First-principles data

1. LaY2Pt (Pnma): r²SCAN total spin magnetic moment with spin-orbit coupling 0.80 μB per formula unit
2. Tl3LaSm2S6 (C2/m): r²SCAN+rVV10 number of electrons in occupied 5d states per Sm atom 1.8, number of electrons in occupied 3p states per S atom 4.7, mean energy of the filled sulfur 3p states measured from the valence band edge -2.34 eV